Computed values

r2SCAN predicts that the (001) surface plane of Ca8Zn7SnO16 (Cm) (remark: may be polar) has an E_surf of 0.9 J/m².
r2SCAN predicts that the (111) surface plane of C15 ScNi2 (ISPIN = 1) has an E_surf of 2.1 J/m².
r²SCAN+rVV10 gives the (321) surface of Nb3Rh (Pm-3n) an E_surf of 3.0 J/m².
r²SCAN+rVV10 predicts that the (10-15) surface plane of ZnWN2 (P6_3mc) has an E_surf of 2.6 J/m².
r2SCAN predicts that the (132) surface of ZrPdAl2 (Cmcm) has an E_surf of 1.9 J/m².
r2SCAN gives the (111) surface plane of Sc3Zn3N (Fd-3m) an E_surf of 1.5 J/m².
r2SCAN predicts that the (100) surface plane of Ru2Be2Ga (P4/mbm) has an E_surf of 2.5 J/m².
r2SCAN gives the (211) surface of TaNb6Au (Pm-3) an E_surf of 2.4 J/m².
r2SCAN gives the (121) surface of La7BiTa8O8N16 (Fmm2) an E_surf of 1.5 J/m².
PBEsol gives the (102) surface of Sc2Au (Pnma) an E_surf of 1.5 J/m².
r2SCAN gives the (100) surface plane of Ag16Mg7SnGe8O32 (I-4) an E_surf of 0.9 J/m².
r²SCAN+rVV10 gives the (113) surface plane of ErTl7 (P4/mmm) an E_surf of 0.6 J/m².
r2SCAN gives the (010) surface plane of Gd3Ni2Ga9 (Immm) an E_surf of 1.2 J/m².
r2SCAN gives the (110) surface of WRu2Zn (Fm-3m) an E_surf of 2.8 J/m².
r2SCAN predicts that the (101) surface plane of NbSi (Immm) has an E_surf of 2.2 J/m².
r²SCAN+rVV10 predicts that the (121) surface plane of PtCd7Sb16 (I222) (remark: perhaps lowered by a distortion) has an E_surf of 0.4 J/m².